Computed values

crystal, symmetry, case, functional, remark, result
alpha-cristobalite SiO₂ (101) surface carrying 4.9 × 10¹⁴ single silanols/cm², -, "band of the symmetric C-H stretch of CH3 bonded to C (one mode per cell) at the reacting site after the step O-SiMe3* + ZnEt2 → O-ZnEt* + SiMe3Et (earlier: SiMe3(NMe2) binds at O-H and loses NMe2 as HNMe2), cell covering 1.6 square nanometres", PBEsol, the product may have lower forms, mean bond distance of the stretching bonds 1.104 Å
gaseous NiH(acac), -, name: (acetylacetonato)hydridonickel, binary-encounter-Bethe (BEB) theory on G0W0 levels//ωB97X-D3(BJ), not checked against measurements, electron-impact total ionization cross section (TICS) at 70 eV 18.3 Å²; electron-impact total ionization cross section (TICS) at 100 eV 18.6 Å²; electron-impact total ionization cross section (TICS) at 200 eV 16.0 Å²; electron-impact total ionization cross section (TICS) at 500 eV 10.1 Å²; electron-impact total ionization cross section (TICS) at 1000 eV 6.34 Å²
MgCl2(10-14), -, "ligand transfer Cl* + Hdmae → dmae* + HCl (dmae = 2-dimethylaminoethoxide), which hands dmae to a top Mg atom (originally bonded to 5 Cl), 1.56 nm² cell", RPBE//r2SCAN+rVV10, not checked against measurements; the product has a lower form, "E_rxn, isolated reactants to isolated products 0.20 eV; E_des(product) -0.03 eV"
"hydroxylated monoclinic ZrO₂(1̄11) surface bearing 2.3 terminal OH, 2.3 bridging OH and 2.3 H₂O per nm²", -, "reaction O-H* + WF6 → O-WF5* + HF (first ligand exchange), calculated in a cell of 1.33 square nanometers", rev-vdW-DF2//r2SCAN+rVV10, r2SCAN+rVV10 missed its lab check on barriers; a higher saddle may lie on the way; the saddle covers only a later part of the step; the saddle covers only part of the step, reverse activation energy relative to the adsorbed products 0.72 eV
C-type yttrium(III) oxide, -, "Zr-Hf pair (Zr(Y)–Hf(Y)), charge +1, spin 1/2, on the Y site with 6 O at a mean 2.28 Å and the Y site with 6 O at a mean 2.28 Å, about C1 symmetry, nucleus: O with 1 Hf at 2.09 Å, 1 Zr at 2.21 Å and 2 Y at 2.37 to 2.44 Å, 2.21 Å from the atom with the most spin", PBEsol on HSE06 geometries, -, ¹⁷O isotropic hyperfine coupling constant -11.3 MHz; uniaxial hyperfine constant b of the oxygen-17 nucleus (A∥ = a + 2b) -3.34 MHz; nuclear quadrupole coupling constant of ¹⁷O 0.75 MHz; atomic spin population (Voronoi partitioning) 0.066 electrons
polar orthorhombic hafnium dioxide, No. 29, "H-Ti pair (Hᵢ–Ti(Hf)), charge 0, spin 1/2, about C1 symmetry, nucleus: O with 1 Ti at 2.08 Å and 3 Hf at 2.12 to 2.22 Å, 2.08 Å from the atom with the most spin", r2SCAN on HSE06 geometries, the electron may be partly the host's own; in a test radical the isotropic part was over 25% off the all-electron value, ¹⁷O isotropic hyperfine coupling constant 0.75 MHz; uniaxial hyperfine constant b of the oxygen-17 nucleus (A∥ = a + 2b) -2.47 MHz
zinc-blende AlAs, F-43m, "C on As's site next to Si on Al's site, charge 0, atom: C with 1 Si at 1.90 Å and 3 Al at 2.08 Å, part of the defect", HSE06 ΔSCF on r2SCAN geometries, such values missed their lab check; one k-point can split like atoms by about 0.3 eV, C 1s core-level binding energy shift relative to substitutional C on the As site in charge state -1 0.99 eV
"amorphous Si₂N₂O whose surface holds 1.7 NH₂, 3.4 OH and 3.4 NH per square nanometre", -, "recoil ejection of H from the surface, PKA: H with 1 H–O bond to the surface, depth from topmost atom: 1.06 Å, direction: outward normal, cell: 1.18 nm², temperature: 0 K", HSE06 on r2SCAN geometries, not checked against measurements; a learned potential made the glass, energy to remove a neutral H atom to infinity without relaxation 5.46 eV
initially bare Si-Co-Si-trilayer-terminated CoSi₂(111) after adsorption of 3.6 S per nm², -, simulation cell with a 1.10 nm² cross-section parallel to the surface, RPBE//r2SCAN+rVV10, "a rebuilt layer, which a real surface needn't reach", electronic work function 5.07 eV; work function change relative to the unmodified surface 0.02 eV
cell of 16 CaO formula units in the NaCl structure with 8 Sr substituting for Ca, -, "monodomain at 0 K and constant strain, one unstressed quasi-random configuration, SG P1, pseudocubic lattice parameters a ≤ b ≤ c", LDA, not checked against measurements, "large-signal εr (E ∥ a, ±1 MV/cm) 21.8; induced polarization P_ind (1 MV/cm, E ∥ a) 1.84 μC/cm²; a-axis stored energy density U at 1 MV/cm 0.92 J/cm³"
amorphous Ga-Zn oxide (Ga:Zn = 1:1), -, "Zn atom (bonded to 4 O; 3.58 Å from the defect) at interstitial H (charge -1; as H on metal; nearest metals Zn at 1.6 Å, Zn at 1.8 Å, Ga at 2.8 Å, Zn at 2.9 Å and Zn at 2.9 Å)", HSE06 on r2SCAN geometries, such values missed their lab check; a learned potential made the glass; usually not the lowest form at this charge, ⁶⁷Zn quadrupolar coupling constant C_Q -28.3 MHz
"OH/H-terminated Si₀.₅Ge₀.₅(100) (OH on Si and H on Ge of each dimer, alternating sides along the row)", -, "C atom (in C5H8O2; bonded to 3 H and C; one of 2 alike) of reacted acetylacetone (enol) (inserted into a surface Ge-Si bond), adsorbed at a surface density of 0.82 × 10¹⁴ per cm²", r2SCAN ΔSCF on r2SCAN+rVV10 geometries, not checked against measurements; one random arrangement of the alloy; other products may be lower, "C 1s chemical shift relative to C bonded to 3 H and C in gas-phase Hacac, mean of 2 such atoms -2.19 eV; initial-state part of the C 1s shift (relative to C bonded to 3 H and C in gaseous Hacac, a mean over 2 such atoms) -0.30 eV; final-state (screening) part of the C 1s shift (relative to C bonded to 3 H and C in gaseous Hacac, a mean over 2 such atoms) -1.89 eV"